DFT results

the gas-phase ligand exchange Ti(CH3)2Cp2 + AlH3 → TiH(CH3)Cp2 + AlH2(CH3) was studied in ωB97X-D3(BJ), where its Ti-H bond length in the first product (bond formed by the reaction) equals 1.68 Å, its Mayer bond order of the new Ti-H bond in the first product equals 0.90, its partial atomic charge (Hirshfeld) on Ti in product 1 equals 0.29 e, its Al–C internuclear separation for the new bond in the second-listed product equals 1.95 Å, its Al–C Mayer bond order in the second product (new bond) equals 1.07 and its charge on the aluminum centre in the second product by Hirshfeld partitioning equals 0.52 e.